Calculated properties

compound & symmetry & case & method & remark & result \\
\hline
L21 AlCo2Mn & - & - & r²SCAN+rVV10 & - & electronic density of states near the Fermi level (within about 0.2 eV) 0.551 states/eV per atom; mean magnitude of the group velocity on the Fermi surface 1.892 10⁵ m/s; spin polarisation near the Fermi level 35.45 %; maximum spin magnetic moment on a single atom 2.894 μ_B \\
MgP4O8 & P-1 & - & r²SCAN & without LO-TO splitting & highest phonon wavenumber at q = 0 (without LO–TO splitting) 1116 cm^-1 \\
Pb2Li2S3 & C2/m & - & r²SCAN & - & cell volume per atom 23 Å3/atom \\
MoNb2Hf & P4/mmm & applied [001]–[100] shear of +4.5% & rMS-RPBEl & - & electronic density of states near the Fermi level (within about 0.2 eV) 1.186 states/eV per atom; mean magnitude of the group velocity on the Fermi surface 4.292 10⁵ m/s; energy difference ΔE with respect to the unstrained lattice 4.551 meV/atom; shearing stress 1.905 GPa \\
TiGeO4 & P-42_1m & - & PET-OMAD-S (machine-learned potential) & - & cell volume per atom 10 Å3/atom \\
Zn5MgSe6 & P3m1 & at the lattice parameters of MgZn5S6 & GGA-PBEsol & - & calculated smallest valence-to-conduction band gap at the same k-point 1.923 eV \\
In6Te5S & Cm & - & HSE06+D3(BJ) & - & calculated energy gap 1.0 eV \\
half-Heusler CaLiP & - & - & LDA & - & cell volume per atom 21 Å3/atom \\
Sn2Si7C & R3m & - & MACE-MPA-0 (machine-learned potential) & - & lowest zone-centre optic mode frequency (negative when imaginary) 46.07 cm^-1 \\
Si2CGe & P3m1 & (0001) in-plane biaxial strain of +1.6% & vdW-DF3-opt1 & - & cell volume per atom 16 Å3/atom \\
Cd2MgSe3 & P6_3mc & - & GW (G₀W₀@r²SCAN) & - & calculated smallest valence-to-conduction band gap at the same k-point 2.233 eV \\
VHfCN & P-6m2 & - & GGA-PBEsol & - & elastic constant C44 130.6 GPa; Poisson's ratio νH in the Hill approximation 0.261; vL (polycrystal) 6.904 km s⁻¹; polycrystalline shear wave velocity 3.925 km s⁻¹; Debye temperature (elastic) 600.2 K \\